Calculated properties

Formula; Space group; Theory; Remark; Result
Mn4FePtNi4; P4mm, No. 99; r²SCAN; -; volume 12.7 Å³ per atom
MnFe2Ge3; Cmmm, No. 65; r2SCAN+rVV10; -; formation energy -0.07 eV per atom
zinc metagermanate ilmenite; -; r²SCAN; -; hole mass (harmonic mean over directions) 2.121 m_e
Li2CdSnS4; I-42m, No. 121; SevenNet-0 (machine-learned potential); -; formation energy -0.87 eV per atom
SrCd3Al2; P6/mmm; HSE06; -; "density of states within about 0.2 eV of the Fermi level 0.280 states/eV per atom; shear modulus (Hill average) 24.62 GPa; Young's modulus (Hill average) 62.69 GPa; elastic constant C11 78.59 GPa; elastic constant C12 28.02 GPa; elastic constant C13 24.77 GPa"
CsCl-type CoFe; -; PBEsol+DMFT; -; "largest lasting moment of a d shell in the paramagnet 2.353 μB; largest instantaneous moment of a d shell 2.642 μB"
La8Cu2Ag; C2/m, No. 12; MS-B86bl; -; calculated band gap 0.00 eV
La2Zn5Ga3; P-4m2, No. 115; LDA; doubtful; density of states within about 0.2 eV of the Fermi level 0.366 states/eV per atom